formula & symmetry & case & method & remark & result \\
\hline
amorphous SiO2 with 4.1 OH per nm² & - & band of the bend of OH bonded to Si (mixed with the Si-O stretch of OH bonded to Si; the 2nd highest in wavenumber of 4 such; one mode per cell) at the reacting site after the step O-H* + O-MoCl4* → (O)2MoCl3* + HCl (earlier: MoCl5 binds at O-H and loses Cl as HCl), 1.5 nm² cell & r2SCAN+rVV10 & one small patch, and a learned potential made the glass; the product may have lower forms & proportion of the band due to the named motion 46 % \\
atomic Si adsorbed on Si-terminated PtSi(011) (axes b < a < c) & - & - & r2SCAN+rVV10//rev-vdW-DF2 & the same calculation in rev-vdW-DF2 missed its lab check & formation energy w.r.t. SiH$_{4}$(g) + H$_{2}$(g) 0.05 eV \\
amorphous Al2O3 with 7.2 OH per nm² & - & reaction C2H5O* + H* → EtOH at a full inhibitor layer of ethanol (bound by EtOH + OH* → C2H5O* + H2O; 5.4 per nm²), 1.11 nm² cell & transition-state theory on optB88-vdW//r2SCAN+rVV10 & r2SCAN+rVV10 missed its lab check on layers' densities and losses; one patch of a glass that a learned potential made; the loss may only thin the layer; the slab has a lower form & log10 of the net turnover frequency in s⁻¹ at 150 °C, neglecting competing reactions 7.6; log10 of the net turnover frequency in s⁻¹ at 250 °C, neglecting competing reactions 9.3; log10 of the net turnover frequency in s⁻¹ at 350 °C, neglecting competing reactions 10.5; log10 of the net turnover frequency in s⁻¹ at 450 °C, neglecting competing reactions 11.1 \\
vacancy-compensated Mg-doped Pca2₁ Hf$_{0.5}$Zr$_{0.5}$O$_{2}$, Mg on 3.12% of cation sites and vacancies on 1.56% of O sites & - & (111) film, ε$_{xx}$ = ε$_{yy}$ = -3%, single SQS cell (Zr$_{16}$Hf$_{15}$MgO$_{63}$), lowest unconstrained switching pathway found, 32 f.u. switched & DFT-r2SCAN & not checked against measurements; the path passes a structure below both polar states & transition-state energy for polarization switching, relative to the initial polar state 18.5 meV per formula unit \\
PtBi2 & P31m & r2SCAN structure & HSE06 + Boltzmann transport with a constant mean free path & the same calculation in r2SCAN missed its lab check; without dispersion, so weakly bound layers or chains may lie too far apart & Hall carrier concentration n$_{H}$ at 295 K (from the magnitude of the mean R$_{H}$) 0.855 ×10²² cm⁻³; Hall mobility μ$_{H}$ at 295 K per nanometer of mean free path 2.46 cm² V⁻¹ s⁻¹ \\
amorphous In-Ga-Zn oxide (In:Ga:Zn = 2:2:1) & - & O atom (bonded to 2 In and 2 Zn at 2.02 to 2.19 Å), defect-free, quenched sample 8 & LAK on r2SCAN geometries & such values missed their lab check; a learned potential made the glass & ¹⁷O quadrupole coupling C_Q (eQV_zz/h) 1.17 MHz \\
decomposition of CH$_{3}$NCH* to CH$_{3}$N* + CH* on Si-terminated CoSi$_{2}$(111) with an overlayer of 13.5 Si atoms nm⁻² & - & A = 1.12 nm² & r2SCAN+rVV10//rev-vdW-DF2 & the same calculation in rev-vdW-DF2 missed its lab check on clean surfaces' barriers; the surface itself rearranges & E$_{a}$ from the adsorbed reactant 1.26 eV; reverse reaction barrier with respect to separately adsorbed products 2.34 eV; transition-state energy relative to that on the clean surface, both referenced to the gas phase -0.37 eV \\
a shorted capacitor of tetragonal (P4mm) BaTiO3 (001) between RuO2-ended SrRuO3(001) electrodes & - & 17 cation planes thick, ending in BaO, cubic perovskite SrRuO3 strained to fit the film, abrupt single-domain model, with Pb in place of all the outermost cations at its top interface, at the bottom electrode & TASK on r2SCAN+rVV10 geometries & the same calculation in r2SCAN+rVV10 missed its lab check; sensitive to spin; a band edge is near the Fermi level in r2SCAN+rVV10, so carriers may spill into the film; includes any change in the interface's bonding & change in electron barrier height on polarisation reversal (pointing away from the electrode minus towards it) 0.93 eV \\
Si(100)-(2×1), with one H on each dimer atom & - & etch step (*Si)2(*SiH)SnF + HF(g) → (*Si)(*SiH)SnF2 + *SiH (HF breaking the Sn-Si back bond; Sn in place of the reacting Si atom), 1.18 nm² cell & transition-state theory on HSE06-D3(BJ)//r2SCAN+rVV10 with a ωB97M-V cluster correction & r2SCAN+rVV10 missed its lab check on barriers & log10(r/s⁻¹) for barrier crossing per vacant site from the gas at 1 Torr and 25 °C -16.6; log10(r/s⁻¹) for barrier crossing per vacant site from the gas at 1 Torr and 250 °C -8.1; log10(r/s⁻¹) for barrier crossing per vacant site from the gas at 1 Torr and 600 °C -3.5; log10 of the elementary-step rate constant in s⁻¹ from the adsorbed state at T = 25 °C -15.6; log10 of the elementary-step rate constant in s⁻¹ from the adsorbed state at T = 250 °C -3.3; log10 of the elementary-step rate constant in s⁻¹ from the adsorbed state at T = 600 °C 3.3 \\
amorphous In-Ga oxide (In:Ga = 2:1) & - & O atom (bonded to 3 In and 1 Ga; 2.57 Å from the defect) at an O vacancy holding two H (charge 0; as two H on metals; the missing O was bonded to 4 In; nearest metals In at 2.1 Å, In at 2.2 Å, In at 2.6 Å, In at 2.6 Å and In at 3.5 Å) & DFT-r2SCAN & not checked against measurements; a learned potential made the glass; with the core hole its sign may differ & initial-state O 1s core-level shift (CLS) from the mean O binding energy in the defect-free film 0.40 eV; O 1s binding energy shift without final-state effects, relative to the same atom in the absence of the defect 0.42 eV \\
wurtzite AlN containing 16.7 at.% yttrium relative to total cations & - & (0001) film, ε$_{xx}$ = ε$_{yy}$ = -1%, single SQS cell (Al$_{40}$Y$_{8}$N$_{48}$), lowest unconstrained switching pathway found, 48 f.u. switched & DFT-PBEsol & not checked against measurements & transition-state energy for polarization switching, relative to the initial polar state 61.8 meV per formula unit \\
Si(NH$_{2}$)$_{2}$F-NHSiH$_{3}$ + HF reaction in water (Si–N bond breaking, silicon nitride cluster model) & - & plus 3 explicit H2O, etchant conc. 1 M, proceeding associatively & PBE0-D3(BJ)/SMD//B3LYP-D4 & this method missed its lab check & complexation free energy at 25 °C (reactant complex minus separated reactants) 13.4 kJ/mol; ΔG$_{TS1}$ relative to the sum of the isolated reactants (Si–F bond making, T = 25 °C) 26.7 kJ/mol; ΔG for forming the first intermediate, an adduct, from the separate reactants at 25 °C -46.6 kJ/mol; G$_{rel}$(TS2) at 25 °C (Si–O bond making, isolated reactants = 0) 13.3 kJ/mol; ΔG of the second intermediate vs. separated reactants (adduct, 25 °C) 8.9 kJ/mol; ΔG(TS3, 3 H transfers) vs. separated reactants at 25 °C 5.8 kJ/mol \\
isolated neutral Rh–Cd diatomic system & - & most stable electronic state found & scalar-relativistic r2SCAN & - & energy separation of the two lowest-lying electronic configurations found at an internuclear distance of 1.1 Å 0.49 eV; energy separation of the two lowest-lying electronic configurations found at an internuclear distance of 1.2 Å 0.68 eV; energy separation of the two lowest-lying electronic configurations found at an internuclear distance of 1.3 Å 0.89 eV; energy separation of the two lowest-lying electronic configurations found at an internuclear distance of 1.8 Å 0.25 eV; energy separation of the two lowest-lying electronic configurations found at an internuclear distance of 2 Å 0.18 eV; energy separation of the two lowest-lying electronic configurations found at an internuclear distance of 2.2 Å 0.32 eV \\
the gas-phase reaction Si(NMe2)3(OiPr) → Si(NMe2)3 + OiPr & - & - & CCSD(T)//PBE0-D3(BJ) & not checked against measurements & BDE at 298 K 521.7 kJ/mol \\
reduced-density amorphous InGaZnO$_{4}$ (ρ = 5.24 g cm⁻³) & - & In atom (bonded to 4 O; 2.72 Å from the defect) at an O vacancy holding two H (charge 0; as two H on metals; the missing O was bonded to 1 In, 1 Ga and 1 Zn; nearest metals Ga at 1.7 Å, Zn at 1.8 Å, In at 2.7 Å, Zn at 2.8 Å and In at 3.5 Å) & DFT-r2SCAN & not checked against measurements; a learned potential made the glass; with the core hole its sign may differ & initial-state In 1s core-level shift (CLS) from the mean In binding energy in the defect-free film 0.81 eV; In 1s binding energy shift without final-state effects, relative to the same atom in the absence of the defect 0.73 eV \\
cubic diamond (carbon) & - & interstitial Mg ($\mathrm{Mg_{i}}$), in the energetically most favorable arrangement on its migration route & DFT-PBEsol & the same calculation in r2SCAN missed its lab check & diagonal component of the isotropic elastic dipole tensor, P$_{11}$ = P$_{22}$ = P$_{33}$ (charge state +2, E$_{F}$ at VBM, positive for lattice expansion) 40.4 eV \\
product complex of the gas-phase oxygen transfer WO2Cl2 + CO → WOCl2 + CO2 & - & in the singlet electronic state & ωB97X-D3(BJ) & - & r_W–O (bond cleaved in the reaction) 2.02 Å; MBO of the W–O bond that breaks in the reaction 0.80; r_C–O (bond formed during the reaction) 1.30 Å; Mayer bond order of the C–O bond formed in the reaction 1.04 \\
hafnium nitride & #225 & vacancy-mediated migration of Pt, occupying the Hf lattice site, associated with a missing Hf atom & DFT-r2SCAN & - & net Bader charge of the Pt atom in the transition state -0.29 e; Pt magnetic moment at the saddle point 0.0 μ_B; saddle-point relaxation volume 8.0 Å3; shortest Pt-N interatomic distance at the saddle point 2.05 Å; shortest Pt-Hf interatomic distance at the saddle point 2.60 Å \\
Pt_1 on Ni(111) & - & - & transition-state theory on RPBE & the same calculation in r2SCAN+rVV10 missed its lab check on barriers; only a scale, as the barrier is under 3 kT & site-to-site jump frequency per path along the easiest direction at 100 °C 1.1e+11 s⁻¹; site-to-site jump frequency per path along the easiest direction at 250 °C 2.3e+11 s⁻¹; site-to-site jump frequency per path along the easiest direction at 400 °C 3.5e+11 s⁻¹ \\
amorphous In-Ga-Zn oxide (In:Ga:Zn = 1:3:6) & - & O atom (bonded to 1 Ga and 3 Zn; 3.28 Å from the defect) at interstitial H (charge -1; as a hydroxyl; nearest metals Zn at 2.4 Å, Zn at 2.5 Å, Ga at 2.8 Å, Ga at 2.9 Å and Zn at 2.9 Å) & LAK on r2SCAN geometries & such values missed their lab check; a learned potential made the glass; it may ionize in a larger cell; metals trap two of the electrons, and in HSE06 such forms are almost never as stable as charge +1 & ¹⁷O quadrupole coupling C_Q (eQV_zz/h) 2.36 MHz \\
a-InZnO (In:Zn = 5:1) & - & Zn atom (neighbours O at 1.92, 1.93 and 1.95 Å; nearest metal In at 2.92 Å; 2.06 Å from the defect) at an O vacancy (charge +1; the missing O was bonded to 1 In and 2 Zn; nearest metals In at 1.7 Å, Zn at 2.1 Å, Zn at 2.7 Å, In at 3.6 Å and In at 3.6 Å) & DFT-r2SCAN & not checked against measurements; a learned potential made the glass; the isotropic part lacks core polarization; this form is never the stable one in HSE06 & A$_{iso}$(⁶⁷Zn) 31.5 MHz; smallest-magnitude ⁶⁷Zn A-tensor principal component 22.8 MHz; ⁶⁷Zn HFC tensor principal value of intermediate magnitude 26.7 MHz; principal ⁶⁷Zn HFCC (largest in magnitude) 45.1 MHz \\
LuAgSn & #186 & r2SCAN lattice parameters and atomic positions & r2SCAN + SOC + Boltzmann transport with a constant relaxation time & the same calculation in r2SCAN missed its lab check on Hall coefficients for a constant mean free path; the mean Hall coefficient's sign depends on the scattering that is assumed; so anisotropic that a polycrystal's value can lie far from the mean & ordinary R$_{H}$ (B ∥ a, B → 0, 295 K) 16.2 ×10⁻¹⁰ m³/C; normal Hall coefficient at 295 K in a weak magnetic field parallel to c (negative for n-type conduction) 28.8 ×10⁻¹⁰ m³/C; direction-averaged initial slope dρ_H/dB of the ordinary Hall resistivity at 295 K (negative if electron-like) 20.4 ×10⁻¹⁰ m³/C \\
the bcc Mo(110) / C40 VSi2(0001) junction & - & listed from the bottom up, matched at 10:4 surface cells, strained by up to 0.8%, each crystal's close-packed rows turned from the last one's by 4° & DFT-PBEsol & the same calculation in r2SCAN missed its lab check; an idealized interface & W$_{ad}$ (VSi$_{2}$ on Mo) 4.69 J m⁻² \\
Hf$_{0.5}$Zr$_{0.5}$O$_{2}$, antipolar o-phase (Pbca), Mo on 12.5% and compensating vacancies on 6.25% of cation sites & - & zero pressure, one Zr$_{14}$Hf$_{12}$Mo$_{4}$O$_{64}$ SQS & r2SCAN+rVV10 & - & Bader charge of Mo (average) 2.83 e; Bader charge of Hf (average) 2.72 e; Bader charge of Zr (average) 2.68 e; Bader charge of O (average) -1.27 e \\